Computed values

When Ga4As3Sb (Pmm2) is calculated with PBEsol, the length of lattice vector a is 4.083 Å, the b-axis length is 8.175 Å, the lattice constant c is 5.770 Å, the ρ_calc is 5.392 g/cm^3 and the average nearest-neighbor distance ⟨dNN⟩ is 2.475 Å. We ran PBE on MgScYO4 (Aem2) and found that its length of lattice vector a is 5.458 Å, its b-axis length is 5.510 Å, its lattice constant c is 11.46 Å, its ρ_calc is 4.283 g/cm^3, its average nearest-neighbor distance ⟨dNN⟩ is 2.018 Å and its shortest O–neighbor distance in the first coordination shell is 1.960 Å. When trigonal ordered Ge0.5Si0.5N (P3m1, #156) is calculated with PBE+D3(BJ), the length of lattice vector a is 2.942 Å, the lattice constant c is 7.037 Å, the ρ_calc is 4.054 g/cm^3 and the average nearest-neighbor distance ⟨dNN⟩ is 1.824 Å. We ran PBEsol on orthorhombic MnCoF4 (Cmmm, #65) and found that its length of lattice vector a is 6.707 Å, its b-axis length is 6.708 Å, its lattice constant c is 3.211 Å, its ρ_calc is 4.365 g/cm^3, its average nearest-neighbor distance ⟨dNN⟩ is 2.029 Å and its shortest F–neighbor distance in the first coordination shell is 1.997 Å.